crystal  symmetry  system  method  remark  result
beta-Si3N4  P63/m  P on Si's site next to interstitial O, charge 0, Cs symmetry, local vibrational mode: the highest of 3, mainly a stretch of P-O  RPBE at r2SCAN's lattice  -  harmonic wavenumber 1154 cm-1
4H-SiC  -  magnesium-vacancy pair (Mg_Si–V_C), 4H polytype, charge 0, Cs symmetry, local vibrational mode: the 3rd highest of 3, mostly of atoms other than the defect's Mg, in a phonon gap  r2SCAN meta-GGA  its lab check passed, but had no case like this  harmonic wavenumber 682 cm-1; ω_harm (²⁶Mg substituted for ²⁴Mg at the defect Mg) 682 cm-1; harmonic LVM wavenumber, ¹³C replacing ¹²C on one nearby C site 669 cm-1
SiO2 (amorphous, surface OH: 4.1 nm⁻²)  -  band of the Si-O stretch of OH bonded to Si (mixed with the bend of OH bonded to Si; motion of the slab's own bonds; the higher in wavenumber of 2 such; 2 modes per cell) at the reacting site after the step O-H* + Si(nPr)(OMe)3 → O-Si(OMe)3* + C3H8, computational cell 1.5 nm² in area  r2SCAN+rVV10  such values missed their lab check in r2SCAN+rVV10; one small patch, and a learned potential made the glass; the product may have lower forms  harmonic band position averaged over modes with intensities as weights 994 cm-1
HfO2 (amorphous, surface OH: 6.7 nm⁻²)  -  band of the O-H stretch of OH bonded to two Hf (the higher in wavenumber of 2 such; one mode per cell) at the reacting site before the step O-H* + O-HfCl3* → (O)2HfCl2* + HCl (earlier: HfCl4 binds at O-H and loses Cl as HCl), computational cell 1.2 nm² in area  DFT (PBEsol)  such values missed their lab check in r2SCAN+rVV10; one small patch, and a learned potential made the glass  harmonic wavenumber 3707 cm-1